C3Ge3Si4Sn2 [P3m1, #156], neutral point defect V_Si (site 2 of 4), 36-atom simulation cell; SCAN; DOS within ~0.4 eV of EF 0.166 states/eV per atom